The band of the antisymmetric N-C stretch of CH3 bonded to N (mixed with the rock of CH3 bonded to N; one mode per cell) at the reacting site after the step SiMe3(NMe2) → SiMe3* + NMe2* on bare α-quartz SiO$_{2}$(0001) with a siloxane-bridged termination (1.4 nm² cell) was studied in r²SCAN+rVV10 (remark: the product may have lower forms), where its mean internuclear distance r of the bonds taking part in the stretch equals 1.456 Å, its Cartesian force constant of the bonded pair projected onto the bond axis equals 19.9 eV/Å² and its portion of the band attributable to the stated motion equals 58 %.